Simulation summary

r²SCAN predicts that PdAu6Sn (space group I4/mmm) (on the lattice of PdAu6Ga) has an elastic constant C33 of 212.0 GPa, an elastic constant C44 of 53.19 GPa, a Poisson's ratio (Hill average) of 0.406, a longitudinal speed of sound in a polycrystal of 3.672 km/s, a transverse speed of sound in a polycrystal of 1.460 km/s and an elastic Debye temperature of 191.9 K.